Relaxed structures from a DFT study of these cases:
- dicobalt hexacarbonyl tert-butylacetylene adsorbed on a full inhibitor layer of (dimethylamino)trimethylsilane (bound by SiMe3(NMe2) → SiC5H14N* + ½ H2; 1.9 per nm²) on bare Ru(0001)
- the reaction CCTBA → Co2(CO)5(C6H10)* + CO* (CCTBA = dicobalt hexacarbonyl tert-butylacetylene) at a full inhibitor layer of (dimethylamino)trimethylsilane (bound by SiMe3(NMe2) → SiC5H14N* + ½ H2; 1.9 per nm²) on bare Ru(0001)
- the reaction CCTBA → CCTBA* (between the inhibitors; CCTBA = dicobalt hexacarbonyl tert-butylacetylene) at a full inhibitor layer of (dimethylamino)trimethylsilane (bound by SiMe3(NMe2) → SiC5H14N* + ½ H2; 1.9 per nm²) on bare Ru(0001)
- the reaction CCTBA → C12H9Co2O6* + H* (by C-H scission; CCTBA = dicobalt hexacarbonyl tert-butylacetylene) at a full inhibitor layer of (dimethylamino)trimethylsilane (bound by SiMe3(NMe2) → SiC5H14N* + ½ H2; 1.9 per nm²) on bare Ru(0001)
- dicobalt hexacarbonyl tert-butylacetylene adsorbed on a full inhibitor layer of (dimethylamino)trimethylsilane (bound by SiMe3(NMe2) → SiC5H14N* + ½ H2; 1.9 per nm²), less one molecule per cell, on bare Ru(0001)
- the reaction CCTBA → C12H9Co2O6* + H* (by C-H scission; CCTBA = dicobalt hexacarbonyl tert-butylacetylene) at a full inhibitor layer of (dimethylamino)trimethylsilane (bound by SiMe3(NMe2) → SiC5H14N* + ½ H2; 1.9 per nm²), less one molecule per cell, on bare Ru(0001)

They can include metastable forms and reference structures, such as a clean host or a free molecule. Learned potentials proposed many of the starting structures, and made any amorphous part.

A slab (C27Co2H52N3O6Ru100Si3), relaxed in r2SCAN+rVV10 with the first 50 atoms held:
193
Lattice="13.485 0 0 -6.7425 11.6784 0 0 0 30" pbc="T T F"
Ru 0 1.557 6
Ru 2.697 1.557 6
Ru 5.394 1.557 6
Ru 8.091 1.557 6
Ru 10.788 1.557 6
Ru -1.349 3.893 6
Ru 1.348 3.893 6
Ru 4.045 3.893 6
Ru 6.742 3.893 6
Ru 9.439 3.893 6
Ru -2.697 6.229 6
Ru 0 6.229 6
Ru 2.697 6.229 6
Ru 5.394 6.229 6
Ru 8.091 6.229 6
Ru -4.046 8.564 6
Ru -1.349 8.564 6
Ru 1.348 8.564 6
Ru 4.045 8.564 6
Ru 6.742 8.564 6
Ru -5.394 10.9 6
Ru -2.697 10.9 6
Ru 0 10.9 6
Ru 2.697 10.9 6
Ru 5.394 10.9 6
Ru 1.348 0.779 8.126
Ru 4.045 0.779 8.126
Ru 6.742 0.779 8.126
Ru 9.439 0.779 8.126
Ru 12.136 0.779 8.126
Ru 0 3.114 8.126
Ru 2.697 3.114 8.126
Ru 5.394 3.114 8.126
Ru 8.091 3.114 8.126
Ru 10.788 3.114 8.126
Ru -1.349 5.45 8.126
Ru 1.348 5.45 8.126
Ru 4.045 5.45 8.126
Ru 6.742 5.45 8.126
Ru 9.439 5.45 8.126
Ru -2.697 7.786 8.126
Ru 0 7.786 8.126
Ru 2.697 7.786 8.126
Ru 5.394 7.786 8.126
Ru 8.091 7.786 8.126
Ru -4.046 10.121 8.126
Ru -1.349 10.121 8.126
Ru 1.348 10.121 8.126
Ru 4.045 10.121 8.126
Ru 6.742 10.121 8.126
Ru 0.002 1.569 10.249
Ru 2.695 1.563 10.249
Ru 4.052 3.902 10.249
Ru 0.004 6.219 10.249
Ru 8.079 6.226 10.248
Ru -1.343 8.561 10.248
Ru 4.035 8.566 10.248
Ru 0.01 10.891 10.247
Ru 5.398 1.564 10.255
Ru 8.09 1.562 10.251
Ru 10.784 1.554 10.252
Ru -1.336 3.89 10.256
Ru 1.344 3.889 10.261
Ru 6.74 3.904 10.257
Ru 9.443 3.891 10.251
Ru -2.694 6.222 10.255
Ru 2.696 6.228 10.258
Ru 5.4 6.224 10.261
Ru -4.058 8.555 10.252
Ru 1.347 8.571 10.261
Ru 6.738 8.561 10.25
Ru -5.397 10.914 10.252
Ru -2.684 10.895 10.252
Ru 2.689 10.89 10.257
Ru 5.386 10.9 10.256
Ru 1.344 0.746 12.328
Ru 4.062 0.796 12.281
Ru 6.735 0.818 12.279
Ru 9.462 0.794 12.291
Ru 12.106 0.754 12.278
Ru 2.732 3.129 12.312
Ru 5.401 3.096 12.29
Ru 8.1 3.086 12.291
Ru 10.764 3.121 12.291
Ru 9.479 5.436 12.277
Ru -1.367 5.454 12.289
Ru 1.374 5.467 12.291
Ru 4.018 5.463 12.292
Ru 0.002 7.749 12.311
Ru -2.686 7.761 12.281
Ru 2.704 7.755 12.29
Ru 5.365 7.803 12.31
Ru 8.123 7.797 12.329
Ru -4.044 10.121 12.277
Ru -1.376 10.14 12.325
Ru 4.061 10.132 12.291
Ru 6.718 10.124 12.283
Ru -0.008 3.105 12.396
Ru 6.761 5.447 12.397
Ru 1.341 10.132 12.394
C 1.306 0.323 14.424
C 8.511 7.988 14.424
C -1.746 10.381 14.416
H 3.045 3.534 14.452
H 0.188 7.284 14.467
H 4.873 7.848 14.48
H 9.108 0.395 14.68
N -0.086 3.008 14.678
H 11.277 3.051 14.686
H 7.953 3.576 14.682
N 6.91 5.427 14.678
H -3.993 7.586 14.722
N 1.276 10.251 14.667
H -6.284 11.367 14.726
H -1.878 11.432 14.72
H 7.337 0.588 14.765
H 11.985 1.42 14.803
H 8.998 5.017 14.772
H -5.006 9.037 14.76
H -2.641 9.835 14.754
H -4.519 11.495 14.764
H 5.6 3.788 14.892
H 0.939 4.853 14.901
H -0.831 4.969 14.885
H 4.803 5.374 14.908
H 2.367 8.447 14.9
H 3.348 9.926 14.895
C -1.384 2.463 15.12
C 8.046 4.588 15.109
C 1.439 11.651 15.101
C 0.018 4.371 15.238
C 5.685 4.823 15.244
C 2.405 9.486 15.239
Si 1.239 1.931 15.322
C 2.831 2.901 15.336
Si 7.17 7.11 15.335
C -0.264 7.782 15.346
Si -0.317 9.646 15.321
H 3.678 2.218 15.445
H -1.279 7.385 15.446
C 5.526 7.99 15.363
H 5.686 9.068 15.465
H 8.248 0.032 16.194
H 12.014 2.514 16.213
H 2.838 3.591 16.188
H 8.067 4.494 16.202
H 0.323 7.44 16.206
H 4.933 7.652 16.22
H -0.008 4.354 16.338
H 5.717 4.809 16.343
H 2.393 9.516 16.339
O 10.96 0.033 17.061
C 0.849 1.61 17.137
C 7.664 6.921 17.144
C -0.4 10.166 17.129
H -0.59 11.235 17.245
H -0.001 0.938 17.264
O 6.75 2.255 17.253
H 8.685 6.553 17.262
C 10.337 0.819 17.617
H 1.72 1.118 17.582
O 10.552 4.529 17.613
H 7.622 7.914 17.602
H -1.243 9.64 17.589
C 7.79 2.164 17.727
H 0.665 2.519 17.716
H 6.996 6.273 17.719
H 0.493 9.908 17.704
C 10.103 3.537 17.972
Co 9.383 2.028 18.502
H -1.085 2.985 19.291
O 2.84 9.742 19.293
H 12.388 0.454 19.384
C 2.453 10.73 19.722
O 5.696 0.686 19.919
C 6.828 0.628 20.069
C 10.145 1.802 20.319
Co 8.586 0.588 20.374
C 9.004 2.495 20.367
C -1.202 3.021 20.374
C 12.294 0.519 20.468
H -1.736 3.936 20.636
H -0.207 3.059 20.823
H 8.541 3.355 20.822
H 5.042 11.301 20.826
H -0.184 0.533 20.892
C 11.535 1.779 20.881
C 8.525 0.215 22.086
C 11.442 1.841 22.413
H 10.866 2.71 22.738
H 10.972 0.943 22.816
H -1.04 1.914 22.838
O 1.699 11.628 23.196

A slab (C27Co2H52N3O6Ru100Si3), relaxed in r2SCAN+rVV10 with the first 50 atoms held:
193
Lattice="13.485 0 0 -6.7425 11.6784 0 0 0 30" pbc="T T F"
Ru 0 1.557 6
Ru 2.697 1.557 6
Ru 5.394 1.557 6
Ru 8.091 1.557 6
Ru 10.788 1.557 6
Ru -1.349 3.893 6
Ru 1.348 3.893 6
Ru 4.045 3.893 6
Ru 6.742 3.893 6
Ru 9.439 3.893 6
Ru -2.697 6.229 6
Ru 0 6.229 6
Ru 2.697 6.229 6
Ru 5.394 6.229 6
Ru 8.091 6.229 6
Ru -4.046 8.564 6
Ru -1.349 8.564 6
Ru 1.348 8.564 6
Ru 4.045 8.564 6
Ru 6.742 8.564 6
Ru -5.394 10.9 6
Ru -2.697 10.9 6
Ru 0 10.9 6
Ru 2.697 10.9 6
Ru 5.394 10.9 6
Ru 1.348 0.779 8.126
Ru 4.045 0.779 8.126
Ru 6.742 0.779 8.126
Ru 9.439 0.779 8.126
Ru 12.136 0.779 8.126
Ru 0 3.114 8.126
Ru 2.697 3.114 8.126
Ru 5.394 3.114 8.126
Ru 8.091 3.114 8.126
Ru 10.788 3.114 8.126
Ru -1.349 5.45 8.126
Ru 1.348 5.45 8.126
Ru 4.045 5.45 8.126
Ru 6.742 5.45 8.126
Ru 9.439 5.45 8.126
Ru -2.697 7.786 8.126
Ru 0 7.786 8.126
Ru 2.697 7.786 8.126
Ru 5.394 7.786 8.126
Ru 8.091 7.786 8.126
Ru -4.046 10.121 8.126
Ru -1.349 10.121 8.126
Ru 1.348 10.121 8.126
Ru 4.045 10.121 8.126
Ru 6.742 10.121 8.126
Ru 2.701 1.556 10.223
Ru -4.049 8.572 10.244
Ru -1.338 8.568 10.246
Ru 4.044 8.561 10.232
Ru 6.731 8.55 10.245
Ru -5.395 10.915 10.216
Ru -2.697 10.897 10.232
Ru 0.001 10.891 10.235
Ru 2.7 10.89 10.247
Ru 5.379 10.894 10.247
Ru 5.401 1.543 10.26
Ru 8.091 1.549 10.259
Ru 0.007 1.577 10.254
Ru 10.789 1.559 10.256
Ru -1.33 3.889 10.261
Ru 1.351 3.884 10.258
Ru 4.049 3.899 10.251
Ru 6.748 3.893 10.25
Ru 9.441 3.89 10.251
Ru -2.694 6.217 10.254
Ru 0.001 6.226 10.251
Ru 2.703 6.226 10.258
Ru 5.399 6.217 10.259
Ru 8.09 6.219 10.262
Ru 1.334 8.572 10.257
Ru 1.321 0.749 12.322
Ru 4.047 0.805 12.293
Ru 6.711 0.794 12.292
Ru 9.464 0.792 12.293
Ru 12.155 0.76 12.311
Ru 2.741 3.098 12.287
Ru 5.39 3.072 12.287
Ru 8.11 3.068 12.283
Ru 10.763 3.123 12.292
Ru 4.02 5.443 12.299
Ru 9.477 5.425 12.288
Ru -1.35 5.466 12.29
Ru 1.369 5.467 12.293
Ru 0.035 7.738 12.309
Ru -2.701 7.779 12.326
Ru 2.708 7.768 12.278
Ru 8.047 7.794 12.311
Ru -3.979 10.103 12.32
Ru 4.059 10.105 12.275
Ru 6.763 10.122 12.267
Ru 0.018 3.16 12.406
Ru 6.764 5.38 12.396
Ru 5.43 7.778 12.358
Ru 1.396 10.144 12.384
Ru -1.349 10.088 12.53
C -2.822 9.404 13.84
C 0.164 0.355 14.105
H -2.738 8.245 14.105
H 12.525 0.571 14.23
H 7.699 7.947 14.247
C 6.556 8.044 14.183
H 6.373 9.025 14.645
N 1.534 10.271 14.572
H 7.021 11.039 14.568
H 9.751 0.101 14.701
H 8.07 0.695 14.745
H 3.15 2.543 14.675
N 0.032 3.21 14.727
H 8.83 4.322 14.699
N 6.913 5.209 14.718
H 3.731 5.954 14.75
Si -0.291 9.988 14.658
H -1.82 4.215 14.844
H 8.85 6.091 14.84
H 2.123 8.252 14.763
H 3.448 9.432 14.839
H -3.052 9.768 14.847
H 11.535 2.453 14.929
H 6.847 3.105 14.883
H 5.258 3.889 14.879
H 1.786 4.399 14.882
H 0.261 5.297 14.92
H -0.075 7.491 15.067
C 2.407 9.241 15.135
C 1.99 11.57 15.074
Si 0.836 1.67 15.248
C -1.351 3.31 15.248
C 6.286 3.975 15.24
C 8.326 5.184 15.156
H 3.168 0.929 15.341
C 0.762 4.384 15.256
C 2.679 1.904 15.432
Si 6.074 6.685 15.352
H 5.848 0.625 15.505
C 4.275 6.304 15.636
C -0.404 8.367 15.636
H -1.439 8.187 15.93
C -0.888 11.286 15.902
H 3.782 7.216 15.98
H 8.4 5.09 16.248
H 2.354 9.239 16.233
H -1.912 11.047 16.203
H 2.026 11.567 16.171
H -1.353 3.371 16.345
H 6.289 3.961 16.34
H 2.908 2.313 16.422
H 0.773 4.379 16.356
H 4.169 5.563 16.433
H 0.197 8.426 16.55
H -0.277 11.268 16.809
C 0.266 1.296 16.998
H 7.795 7.403 17.043
O 4.726 10.464 17.003
H 12.675 1.146 17.062
C 6.75 7.085 17.06
H 0.751 0.375 17.338
H 6.159 7.914 17.463
H 0.543 2.091 17.697
H 6.656 6.251 17.762
C 4.199 11.093 17.804
O 7.799 1.751 18.086
C 8.711 1.173 18.467
O 3.095 7.924 18.515
Co 10.163 0.356 19.095
C 11.142 1.805 19.22
C 2.789 8.796 19.191
H 6.083 9.749 19.234
O 11.72 2.788 19.318
O -0.445 10.856 19.629
C 0.636 10.565 19.861
H -0.208 0.391 20.111
H 5.316 8.537 20.272
C 5.963 9.415 20.266
Co 2.317 10.13 20.266
H 6.945 9.115 20.638
C 4.049 10.993 20.659
C 9.774 0.117 20.992
C 13.098 0.046 21.131
C 5.392 10.528 21.142
H -6.171 11.426 21.561
H 12.703 0.879 21.715
H 9.435 0.792 21.762
C 2.012 9.261 21.757
H 4.583 9.146 22.622
C 5.236 10.018 22.582
O 1.784 8.702 22.73
H 6.212 9.727 22.975
H 4.819 10.792 23.23

A slab (C27Co2H52N3O6Ru100Si3), relaxed in r2SCAN+rVV10 with the first 50 atoms held:
193
Lattice="13.485 0 0 -6.7425 11.6784 0 0 0 30" pbc="T T F"
Ru 0 1.557 6
Ru 2.697 1.557 6
Ru 5.394 1.557 6
Ru 8.091 1.557 6
Ru 10.788 1.557 6
Ru -1.349 3.893 6
Ru 1.348 3.893 6
Ru 4.045 3.893 6
Ru 6.742 3.893 6
Ru 9.439 3.893 6
Ru -2.697 6.229 6
Ru 0 6.229 6
Ru 2.697 6.229 6
Ru 5.394 6.229 6
Ru 8.091 6.229 6
Ru -4.046 8.564 6
Ru -1.349 8.564 6
Ru 1.348 8.564 6
Ru 4.045 8.564 6
Ru 6.742 8.564 6
Ru -5.394 10.9 6
Ru -2.697 10.9 6
Ru 0 10.9 6
Ru 2.697 10.9 6
Ru 5.394 10.9 6
Ru 1.348 0.779 8.126
Ru 4.045 0.779 8.126
Ru 6.742 0.779 8.126
Ru 9.439 0.779 8.126
Ru 12.136 0.779 8.126
Ru 0 3.114 8.126
Ru 2.697 3.114 8.126
Ru 5.394 3.114 8.126
Ru 8.091 3.114 8.126
Ru 10.788 3.114 8.126
Ru -1.349 5.45 8.126
Ru 1.348 5.45 8.126
Ru 4.045 5.45 8.126
Ru 6.742 5.45 8.126
Ru 9.439 5.45 8.126
Ru -2.697 7.786 8.126
Ru 0 7.786 8.126
Ru 2.697 7.786 8.126
Ru 5.394 7.786 8.126
Ru 8.091 7.786 8.126
Ru -4.046 10.121 8.126
Ru -1.349 10.121 8.126
Ru 1.348 10.121 8.126
Ru 4.045 10.121 8.126
Ru 6.742 10.121 8.126
Ru 10.786 1.546 10.242
Ru 5.399 1.567 10.244
Ru 8.093 1.581 10.224
Ru -1.335 3.898 10.247
Ru 1.352 3.884 10.231
Ru 9.434 3.904 10.248
Ru 2.712 6.239 10.248
Ru -4.052 8.558 10.226
Ru 4.044 8.561 10.223
Ru 6.738 8.566 10.229
Ru -2.687 10.884 10.242
Ru 2.697 10.902 10.232
Ru 5.402 10.881 10.248
Ru 0.009 1.556 10.26
Ru 2.7 1.561 10.252
Ru 4.046 3.896 10.258
Ru 6.744 3.899 10.271
Ru -2.704 6.22 10.251
Ru -0.007 6.224 10.252
Ru 5.375 6.23 10.259
Ru 8.092 6.221 10.251
Ru -1.358 8.57 10.26
Ru 1.361 8.563 10.255
Ru -5.404 10.873 10.264
Ru -0.014 10.899 10.266
Ru 1.392 0.763 12.284
Ru 4.043 0.779 12.292
Ru 6.768 0.817 12.287
Ru 9.407 0.814 12.283
Ru 12.152 0.804 12.285
Ru -0.044 3.071 12.337
Ru 2.698 3.097 12.289
Ru 5.359 3.13 12.298
Ru 10.818 3.115 12.286
Ru 1.297 5.407 12.271
Ru 9.427 5.444 12.284
Ru -1.366 5.478 12.315
Ru 6.755 5.455 12.34
Ru -2.728 7.778 12.277
Ru -0.005 7.798 12.272
Ru 8.102 7.791 12.287
Ru 1.346 10.092 12.272
Ru -4.016 10.159 12.31
Ru 8.097 3.108 12.372
Ru 4.061 5.402 12.407
Ru 2.681 7.812 12.395
Ru 5.453 7.766 12.417
Ru -1.303 10.096 12.388
Ru 4.021 10.118 12.443
Ru 6.736 10.126 12.465
C 2.641 6.259 13.728
C 8.101 1.74 14.011
C -3.684 11.379 14.032
H 7.277 0.948 14.118
C -1.164 2.372 14.066
C 6.295 6.995 14.148
C 3.189 10.408 14.077
H 3.887 0.478 14.209
H 9.066 1.16 14.204
H -0.881 5.798 14.221
H 12.19 1.261 14.27
H 11.286 2.787 14.271
O 1.643 5.747 14.332
H 6.844 5.996 14.267
H -3.045 7.601 14.418
C 6.689 10.531 14.391
H 2.168 0.136 14.498
H -0.948 7.85 14.529
Co 4.233 6.9 14.644
Co 5.257 9.291 14.59
H -2.305 4.769 14.691
N -1.258 9.942 14.715
H 2.129 3.242 14.797
H -4.65 8.16 14.858
H 0.498 8.803 14.932
H 5.999 4.003 14.958
O 2.518 10.659 15.016
C -1.467 5.326 15.099
C -3.597 8.253 15.121
C -0.574 8.696 15.11
Si -3.005 10.025 15.142
H 0.482 11.044 15.147
O -6.32 11.241 15.23
H 5.714 0.296 15.285
H 9.206 4.495 15.295
C 6.058 7.727 15.318
H 5.357 2.429 15.37
H 1.886 1.622 15.511
C -0.555 11.01 15.453
C 1.637 2.677 15.598
Si -0.211 2.892 15.64
H -1.876 6.187 15.633
Si 7.8 2.509 15.729
C 6.079 3.191 15.686
C 4.047 5.534 15.701
C 3.22 7.882 15.679
N -0.636 4.553 15.937
H 10.143 3.174 16.003
C 9.189 3.704 16.047
H 8.316 6.347 16.102
H -3.448 7.809 16.113
C 4.911 10.033 16.11
H -0.712 8.476 16.179
O 2.457 8.266 16.45
H 8.013 9.136 16.38
H 2.056 3.025 16.545
O 3.702 4.769 16.485
H 6.893 5.379 16.48
H 0.77 6.039 16.495
H -0.574 10.795 16.526
H 9.8 0.82 16.655
H 5.756 3.56 16.658
C 6.59 7.508 16.747
C 7.464 6.258 16.772
C 0.083 5.314 16.944
C -3.199 10.661 16.898
N 7.8 1.344 17.008
H 9.118 4.15 17.041
H -2.761 11.654 17.014
H -0.402 0.897 17.114
C -0.773 1.921 17.135
O 4.689 10.587 17.092
H -4.264 10.754 17.121
H 11.628 1.892 17.248
C 7.435 8.718 17.191
C 9.051 0.76 17.444
H 0.674 4.648 17.574
H -0.621 5.848 17.594
H 6.816 9.518 17.59
H -2.756 9.999 17.648
H 5.804 1.547 17.652
H 4.986 6.39 17.746
H 2.185 11.375 17.676
H 7.843 6.092 17.784
C 5.505 7.341 17.82
H 4.773 8.145 17.801
C 6.782 1.254 18.033
H -0.369 2.408 18.029
H 8.121 8.405 17.983
H 9.454 1.259 18.339
H 6.701 0.222 18.397
H 5.992 7.372 18.799
H 7.009 1.884 18.907

A slab (C27Co2H52N3O6Ru100Si3), relaxed in r2SCAN+rVV10 with the first 50 atoms held:
193
Lattice="13.485 0 0 -6.7425 11.6784 0 0 0 30" pbc="T T F"
Ru 0 1.557 6
Ru 2.697 1.557 6
Ru 5.394 1.557 6
Ru 8.091 1.557 6
Ru 10.788 1.557 6
Ru -1.349 3.893 6
Ru 1.348 3.893 6
Ru 4.045 3.893 6
Ru 6.742 3.893 6
Ru 9.439 3.893 6
Ru -2.697 6.229 6
Ru 0 6.229 6
Ru 2.697 6.229 6
Ru 5.394 6.229 6
Ru 8.091 6.229 6
Ru -4.046 8.564 6
Ru -1.349 8.564 6
Ru 1.348 8.564 6
Ru 4.045 8.564 6
Ru 6.742 8.564 6
Ru -5.394 10.9 6
Ru -2.697 10.9 6
Ru 0 10.9 6
Ru 2.697 10.9 6
Ru 5.394 10.9 6
Ru 1.348 0.779 8.126
Ru 4.045 0.779 8.126
Ru 6.742 0.779 8.126
Ru 9.439 0.779 8.126
Ru 12.136 0.779 8.126
Ru 0 3.114 8.126
Ru 2.697 3.114 8.126
Ru 5.394 3.114 8.126
Ru 8.091 3.114 8.126
Ru 10.788 3.114 8.126
Ru -1.349 5.45 8.126
Ru 1.348 5.45 8.126
Ru 4.045 5.45 8.126
Ru 6.742 5.45 8.126
Ru 9.439 5.45 8.126
Ru -2.697 7.786 8.126
Ru 0 7.786 8.126
Ru 2.697 7.786 8.126
Ru 5.394 7.786 8.126
Ru 8.091 7.786 8.126
Ru -4.046 10.121 8.126
Ru -1.349 10.121 8.126
Ru 1.348 10.121 8.126
Ru 4.045 10.121 8.126
Ru 6.742 10.121 8.126
Ru 2.688 1.545 10.246
Ru 10.784 1.548 10.248
Ru 5.403 1.569 10.223
Ru 6.727 3.917 10.246
Ru 9.413 3.894 10.238
Ru -2.674 6.217 10.233
Ru 0.012 6.227 10.22
Ru -4.056 8.571 10.24
Ru -1.347 8.571 10.248
Ru 1.337 8.572 10.245
Ru 4.032 8.553 10.232
Ru 6.753 8.558 10.219
Ru -5.359 10.923 10.208
Ru 5.384 10.917 10.246
Ru -0.016 1.54 10.261
Ru 8.094 1.567 10.255
Ru -1.335 3.89 10.258
Ru 1.34 3.894 10.251
Ru 4.049 3.901 10.258
Ru 2.695 6.214 10.251
Ru 5.4 6.206 10.277
Ru 8.06 6.224 10.251
Ru -2.706 10.89 10.26
Ru 0.006 10.895 10.253
Ru 2.701 10.911 10.272
Ru 6.762 0.776 12.3
Ru 9.349 0.781 12.329
Ru 0.033 3.128 12.29
Ru 2.673 3.147 12.309
Ru 5.38 3.105 12.29
Ru 8.043 3.12 12.288
Ru 10.779 3.17 12.347
Ru 1.341 5.429 12.285
Ru 4.013 5.421 12.301
Ru 9.465 5.435 12.252
Ru -0.02 7.749 12.264
Ru 8.021 7.736 12.279
Ru -2.69 7.757 12.273
Ru 2.658 7.762 12.281
Ru 5.35 7.789 12.269
Ru 4.025 10.079 12.271
Ru 6.727 10.134 12.275
Ru 4.003 0.754 12.367
Ru -1.363 5.401 12.353
Ru -1.286 10.099 12.35
Ru 1.392 10.135 12.389
Ru 12.149 0.746 12.471
Ru 1.266 0.801 12.471
Ru -4.028 10.064 12.54
Ru 6.729 5.445 12.724
H 5.336 1.405 13.331
C 10.736 1.585 13.674
C 2.763 0.152 13.779
C 5.809 9.802 13.973
C -2.554 4.872 14.054
H 10.564 3.827 14.243
H 10.016 5.523 14.185
C -3.77 8.887 14.182
C 7.441 6.89 14.26
H 7.363 7.989 14.308
H 2.858 8.117 14.306
O 5.168 8.804 14.332
O -3.129 7.854 14.383
H 2.817 3.128 14.457
H 8.16 3.075 14.506
H 1.073 7.883 14.537
C -1.131 9.988 14.49
H 8.437 6.618 14.626
Co 6.769 11.212 14.623
H -1.364 8.954 14.749
N 1.743 9.883 14.691
H 3.79 10.416 14.745
C 1.844 0.554 14.752
O 10.406 1.696 14.837
H 5.685 2.622 14.767
N 6.605 4.504 14.845
H -1.993 10.577 14.816
H 1.083 3.181 14.863
H 4.569 3.991 14.948
H 3.957 6.308 14.944
C 1.944 8.448 14.859
H 7.415 1.163 14.962
H 0.483 5.814 15.091
Co -4.525 10.246 15.08
C 5.538 3.594 15.234
C 7.882 3.881 15.215
C 2.073 2.992 15.271
H 8.685 4.608 15.26
C 2.885 10.57 15.315
H 4.324 1.349 15.37
H -0.739 2.796 15.426
H -0.595 7.188 15.367
H 2.716 11.634 15.365
Si 0.263 10.466 15.546
Si 6.388 6.134 15.575
C -0.296 6.212 15.748
C 2.22 1.582 15.841
Si -1.732 5.041 15.774
C 4.574 6.43 15.839
C 12.467 0.069 15.896
C 7.183 0.606 15.873
H 2.165 8.177 15.901
C 7.374 9.881 15.892
H 2.298 3.763 16.016
C 3.684 1.393 16.247
H 7.799 3.398 16.196
H 4.443 7.444 16.218
H 6.238 0.974 16.274
C -1.128 3.368 16.269
H 5.565 3.442 16.322
H 3.061 10.18 16.326
H 7.963 0.816 16.607
H 4.224 5.733 16.607
C -3.73 10.023 16.577
H 11.588 2.752 16.726
H -2.43 7.599 16.745
O 6.865 9.229 16.729
O 11.786 0.202 16.812
H 3.825 0.482 16.821
H 0.119 6.341 16.753
H 3.987 2.224 16.887
H 0.356 1.601 16.993
H -0.326 3.514 16.995
N -2.846 5.56 17.01
C 1.412 1.42 17.128
H 8.269 6.084 17.155
H 0.016 8.579 17.199
C 0.207 9.652 17.235
C 7.185 6.131 17.254
H 1.541 0.414 17.53
C -2.711 6.909 17.537
H 9.884 3.682 17.617
O -3.254 9.867 17.617
H 6.854 5.265 17.836
H 6.923 7.033 17.806
H 1.131 9.819 17.797
H -0.607 10.103 17.809
H 1.784 2.128 17.875
C 10.223 4.624 18.048
H -3.659 7.259 17.957
H -1.955 6.977 18.336
H 9.39 5.048 18.615
H -2.458 4.399 18.765
